| formula | space group | theory | result |
|---|---|---|---|
| TlRh$_2$O$_4$ | P2$_1$/m | r2SCAN | mass per unit volume 7.56 g/cc; E$_{hull}$ (compound itself excluded from the hull) 13 meV atom⁻¹; cohesive energy per atom 4.37 eV atom⁻¹; DOS at E$_F$ 0.43 per eV per atom |
| MnScReO$_7$ | P$\bar{3}$ | r²SCAN+U+rVV10 | mass per unit volume 5.22 g/cc; E$_{hull}$ (compound itself excluded from the hull) -18 meV atom⁻¹ |
| RbBa$_4$Nb$_{13}$O$_{22}$ | I4mm | r2SCAN | mass per unit volume 6.67 g/cc; E$_{hull}$ (compound itself excluded from the hull) 28 meV atom⁻¹; DOS at E$_F$ 0.19 per eV per atom |
| Mn$_9$Ag$_2$Al$_5$ | P4mm | r2SCAN | mass per unit volume 6.17 g/cc; E$_{hull}$ (compound itself excluded from the hull) 46 meV atom⁻¹; cohesive energy per atom 3.47 eV atom⁻¹; DOS at E$_F$ 0.44 per eV per atom |
| SmCo2Si2 | I4/mmm | r2SCAN | mass per unit volume 7.23 g/cc; E$_{hull}$ (compound itself excluded from the hull) -82 meV atom⁻¹; DOS at E$_F$ 0.46 per eV per atom |
| ordered Ta$_{0.5}$Nb$_{0.5}$ | P4/nmm | r2SCAN | mass per unit volume 12.62 g/cc; E$_{hull}$ (compound itself excluded from the hull) 2 meV atom⁻¹; cohesive energy per atom 7.20 eV atom⁻¹; DOS at E$_F$ 1.28 per eV per atom |
| RbPtCu5AlAs2 | P3m1 | r2SCAN | mass per unit volume 7.24 g/cc; E$_{hull}$ (compound itself excluded from the hull) 96 meV atom⁻¹; cohesive energy per atom 3.80 eV atom⁻¹; DOS at E$_F$ 0.20 per eV per atom |
| BaLuGaO$_2$S$_2$ | Pnma | r²SCAN+rVV10 | mass per unit volume 5.36 g/cc; E$_{hull}$ (compound itself excluded from the hull) 148 meV atom⁻¹; cohesive energy per atom 5.54 eV atom⁻¹ |
| Sr2Bi2O7 | Fd-3m | BEEF-vdW | mass per unit volume 6.61 g/cc; E$_{hull}$ (compound itself excluded from the hull) 21 meV atom⁻¹; DOS at E$_F$ 0.48 per eV per atom |
| Mn$_5$GaB$_2$ | I4/mcm | r2SCAN | mass per unit volume 7.02 g/cc; E$_{hull}$ (compound itself excluded from the hull) 93 meV atom⁻¹; cohesive energy per atom 4.15 eV atom⁻¹; DOS at E$_F$ 0.36 per eV per atom |
| La$_9$C$_{56}$ | C2/m | r²SCAN+rVV10 | mass per unit volume 4.05 g/cc; E$_{hull}$ (compound itself excluded from the hull) 27 meV atom⁻¹; cohesive energy per atom 7.36 eV atom⁻¹; DOS at E$_F$ 0.24 per eV per atom |
| Sc$_6$Pd$_{16}$Al$_7$ | Fm$\bar{3}$m | r2SCAN | mass per unit volume 7.64 g/cc; E$_{hull}$ (compound itself excluded from the hull) 21 meV atom⁻¹; cohesive energy per atom 4.90 eV atom⁻¹; DOS at E$_F$ 0.56 per eV per atom |